We ran PBE on TiNb3C2N2 (P-6m2) and found that its electronic DOS in a window of about ±0.4 eV centered on the Fermi energy is 0.435 states/eV per atom. When an Al substitutional on Si (site 2 of 4) in Zr₃TiSi₄ (Pm) (1 of 16 replaced) is calculated with PBEsol, the electronic DOS in a window of about ±0.4 eV centered on the Fermi energy is 0.356 states/eV per atom. We ran r²SCAN+rVV10 on a W substitutional on Zr in CsCl-type ZrRu (1 of 16 replaced) and found that its electronic DOS in a window of about ±0.4 eV centered on the Fermi energy is 0.391 states/eV per atom. When the neutral O interstitial in A15 trimolybdenum silicide (Pm3̄n) (32 atoms per supercell) is calculated with PBEsol, the electronic DOS in a window of about ±0.4 eV centered on the Fermi energy is 0.471 states/eV per atom. When a P substitutional on C in Ta₃Nb₃C₂B₄ (P3̄m1) (1 of 6 replaced) is calculated with PBEsol, the electronic DOS in a window of about ±0.4 eV centered on the Fermi energy is 0.303 states/eV per atom. When a neutral F interstitial in Fe2TeO6 (P42/mnm) (36-atom cell) is calculated with PBE (remark: not the ground state), the electronic DOS in a window of about ±0.4 eV centered on the Fermi energy is 0.335 states/eV per atom, the spin polarization ratio near the Fermi energy is -35.92 %, the total magnetic moment per cell is 32.38 Bohr magnetons and the largest on-site spin moment is 3.771 Bohr magnetons. When Si₄CGe₃ (Amm2) is calculated with LDA, the electronic DOS in a window of about ±0.4 eV centered on the Fermi energy is 0.145 states/eV per atom. We ran PBEsol on TiV₃O₈ (P2/m) and found that its electronic DOS in a window of about ±0.4 eV centered on the Fermi energy is 0.456 states/eV per atom, its spin polarization ratio near the Fermi energy is 79.52 % and its largest on-site spin moment is 0.894 Bohr magnetons. When HfTiIr₂Si₄ (Pm) is calculated with LDA, the electronic DOS in a window of about ±0.4 eV centered on the Fermi energy is 0.510 states/eV per atom. When an In substitutional on Mg (site 1 of 4) in Mg₆CuSn (Amm2) (with 4.17% indium) is calculated with PBE, the electronic DOS in a window of about ±0.4 eV centered on the Fermi energy is 0.389 states/eV per atom. When a neutral Mo-on-W antisite in WMo₃N₄ (P3̄m1) (32 atoms per supercell) is calculated with LDA, the electronic DOS in a window of about ±0.4 eV centered on the Fermi energy is 0.411 states/eV per atom. We ran r²SCAN+SOC on a neutral missing Ge atom (next to 2 Ge, 2 Mo, 3 Si and 3 W) in WMoGe₂Si₂ (Amm2) (36 atoms per supercell) and found that its electronic DOS in a window of about ±0.4 eV centered on the Fermi energy is 0.304 states/eV per atom. When WMoN2 (Pmc21) is calculated with r2SCAN, the electronic DOS in a window of about ±0.4 eV centered on the Fermi energy is 0.365 states/eV per atom. When an As substitutional on Pb (next to 1 C) in a sheet of Pb₃Si₂C₃ (with 8.33% arsenic) is calculated with optB88-vdW, the electronic DOS in a window of about ±0.4 eV centered on the Fermi energy is 0.213 states/eV per atom. We ran LDA on GeSi₄C (P3m1) and found that its electronic DOS in a window of about ±0.4 eV centered on the Fermi energy is 0.070 states/eV per atom. We ran r²SCAN+SOC on a Se substitutional on C (next to 6 Ti) in TiVRuC (P3̄m1) (1 of 8 replaced) and found that its electronic DOS in a window of about ±0.4 eV centered on the Fermi energy is 0.670 states/eV per atom. We ran r2SCAN on a neutral missing P atom (next to 3 Mn and 6 Ni) in MnNiP (P6̄2m) (27 atoms per supercell) and found that its electronic DOS in a window of about ±0.4 eV centered on the Fermi energy is 0.491 states/eV per atom, its spin polarization ratio near the Fermi energy is -23.59 %, its total magnetic moment per cell is 27.97 Bohr magnetons and its largest on-site spin moment is 3.416 Bohr magnetons. We ran r²SCAN+rVV10 on FeSi-type PtAl (remark: doubtful) and found that its electronic DOS in a window of about ±0.4 eV centered on the Fermi energy is 0.148 states/eV per atom. When Ni₅Au₇AgIn₃ (Amm2) is calculated with PBE, the electronic DOS in a window of about ±0.4 eV centered on the Fermi energy is 0.631 states/eV per atom. When Pt₂Pd₂Te₇S (Cm) (closely spaced dopants) is calculated with PBE, the electronic DOS in a window of about ±0.4 eV centered on the Fermi energy is 0.462 states/eV per atom and the energy of the pair relative to the two isolated defects is -0.115 eV. When Ge substituting for Si (9-fold site) in BaMg4Si3 (P4/mmm) (16.7% Ge) is calculated with LDA, the electronic DOS in a window of about ±0.4 eV centered on the Fermi energy is 0.190 states/eV per atom. When a neutral In-on-Li antisite in InLiO (P4/mmm) (under -1.5% of biaxial strain in the (001) plane (on the ordered crystal's own axes), 24-atom cell) is calculated with BLYP, the electronic DOS in a window of about ±0.4 eV centered on the Fermi energy is 0.154 states/eV per atom. We ran MS2 on Pd₄SiGe₃ (Pm) and found that its electronic DOS in a window of about ±0.4 eV centered on the Fermi energy is 0.266 states/eV per atom. We ran PBE on PbSi₂GeSn₂ (P3m1) and found that its electronic DOS in a window of about ±0.4 eV centered on the Fermi energy is 0.077 states/eV per atom. We ran LAK on a W substitutional on Zr in zirconium trialuminide (C2/m) (1 of 8 replaced) and found that its electronic DOS in a window of about ±0.4 eV centered on the Fermi energy is 0.275 states/eV per atom. We ran PBEsol on ZrTiN₂ (R3̄m) and found that its electronic DOS in a window of about ±0.4 eV centered on the Fermi energy is 0.392 states/eV per atom. When a neutral Sn-on-Zr antisite in ZrSnTe (P4/nmm) (24 atoms per supercell) is calculated with RPBE, the electronic DOS in a window of about ±0.4 eV centered on the Fermi energy is 0.269 states/eV per atom. We ran r2SCAN on HfZrH4 (Imma) and found that its electronic DOS in a window of about ±0.4 eV centered on the Fermi energy is 0.198 states/eV per atom. When a Hf substitutional on Nb (next to 6 C) in Nb₂W₃C₂N₃ (P3m1) (with 25% hafnium) is calculated with PBE, the electronic DOS in a window of about ±0.4 eV centered on the Fermi energy is 0.284 states/eV per atom. When a Cu substitutional on Co in Fe₇Co (Im3̄m) (1 of 4 replaced) is calculated with LDA, the electronic DOS in a window of about ±0.4 eV centered on the Fermi energy is 1.079 states/eV per atom, the spin polarization ratio near the Fermi energy is 11.19 %, the total magnetic moment per cell is 63.53 Bohr magnetons and the largest on-site spin moment is 2.186 Bohr magnetons. We ran PBEsol on P substituting for Te (site 2 of 4) in a sheet of WMoTe4 (12.5% P) (remark: doubtful) and found that its electronic DOS in a window of about ±0.4 eV centered on the Fermi energy is 0.335 states/eV per atom. When a H substitutional on C (next to 4 C) in silicon carbide (Pmm2) (+2.4% (010) epitaxial strain, dopant fraction 1/16) is calculated with GFN1-xTB (tight binding), the electronic DOS in a window of about ±0.4 eV centered on the Fermi energy is 0.277 states/eV per atom.